PhSH adsorbed on amorphous Al2O3 with 7.2 OH per nm², coverage 0.90 per nm², intact / HSE06-D3//r2SCAN+rVV10 (remark: not checked against measurements; one small patch, and a learned potential made the glass; the surface is metastable, as it has a lower form) / adsorption energy (negative if bound): -1.21 eV
adsorbed N₂H₄ on amorphous SiO₂ at an OH coverage of 4.1 groups per nm², coverage 0.69 per nm², intact / r2SCAN+rVV10 (remark: this method missed its lab check; one small patch, and a learned potential made the glass; the surface is metastable, as it has a lower form) / adsorption energy (negative if bound): -1.14 eV
CO-precovered Ru(0001) (3.9 CO per nm²) with adsorbed HF, 1.02 nm² cell / RPBE//rev-vdW-DF2 (remark: the same calculation in rev-vdW-DF2 missed its lab check on clean surfaces) / adsorption energy (negative if bound): 0.13 eV
HF adsorbed on fluorinated wurtzite ZnO(0001), with 5.6 bridging F per nm², coverage 0.92 per nm², intact / r2SCAN+rVV10 (remark: not checked against measurements; the slab has an unscreened polarization field; a bond of the surface opens) / adsorption energy (negative if bound): -1.01 eV